1. TlLiS (space group P3m1): DFT-PBEsol (remark: without LO-TO splitting) highest optical phonon frequency at Γ 374 cm-1
2. TlCu2Mg3 (space group P4/mmm): DFT-HSE06 (remark: without LO-TO splitting) highest optical phonon frequency at Γ 258 cm-1
3. V2WC2 (space group R-3m): SevenNet-0 (machine-learned potential) (remark: without LO-TO splitting) highest optical phonon frequency at Γ 625 cm-1
4. Ga2PtBa (space group R-3m): PET-OMat-S (machine-learned potential) (remark: without LO-TO splitting) highest optical phonon frequency at Γ 168 cm-1
5. SrGaAlSe4 (space group P4/nbm): DFT-r2SCAN (remark: without LO-TO splitting) highest optical phonon frequency at Γ 404 cm-1
6. GaIn4AsSb4 (space group R3m), under 3 GPa: DFT-PBEsol (remark: without LO-TO splitting) highest optical phonon frequency at Γ 221 cm-1
7. FrCsAgGaCl6 (space group F-43m): PBEsol+SOC (remark: without LO-TO splitting) highest optical phonon frequency at Γ 270 cm-1
8. BeZnSe2 (space group R-3m): DFT-r2SCAN (remark: without LO-TO splitting) highest optical phonon frequency at Γ 357 cm-1
9. Ag2CuC3N3S3 (space group Cm): DFT-PBEsol (remark: without LO-TO splitting) highest optical phonon frequency at Γ 2165 cm-1
10. Li3PTeSe3 (space group Cm): DFT-HSE06 (remark: without LO-TO splitting) highest optical phonon frequency at Γ 439 cm-1
11. In2GaAsBi2 (space group I-4m2), at the lattice parameters of In2GaAsSb2: DFT-r2SCAN (remark: without LO-TO splitting) highest optical phonon frequency at Γ 212 cm-1
12. CsIF (space group I4/mmm): PET-MAD-S 1.6 (machine-learned potential) (remark: without LO-TO splitting) highest optical phonon frequency at Γ 258 cm-1